Calculated properties

crystal, system, theory, remark, +4/+3 CTL relative to the ZnO VBM [eV]
N at an O vacancy near the interface of amorphous Al2O3 with ZnO(11-20), "in the ZnO, 0.5 Å away from interface 1", HSE06, one site in one model; a metastable level; the defect moves or rebonds away from this site; includes a wider rearrangement of the stack; an unsure charge correction; its depth differs with its charge; this method missed its lab check, 0.33